DFT results

According to PET-MAD-S 1.6 (machine-learned potential), Cs2CdHgF6 (Fm-3m) has a G_VRH of 20.37 GPa, an aggregate Young's modulus Y (VRH) of 54.80 GPa, a highest Gamma-point phonon wavenumber of the calculated cell of 460.0 1/cm and a ΔE_mix vs. Pm-3m CsHgF3 and Pm-3m CsCdF3 of -0.619 meV atom⁻¹.

At the PET-OMat-S (machine-learned potential) level, Ga2AlN2As (P3m1) shows a G_VRH of 49.96 GPa, an aggregate Young's modulus Y (VRH) of 130.1 GPa, a second-order elastic constant C11 of 172.2 GPa, a second-order elastic constant C12 of 69.62 GPa, a second-order elastic constant C13 of 70.19 GPa and a second-order elastic constant C33 of 225.2 GPa.